According to DFT (r2SCAN), Li2 Mg1 Zn1 in F-43m has a resistivity at 300 K of a square wire 8 nm wide in r2SCAN of 19.7 μΩ cm.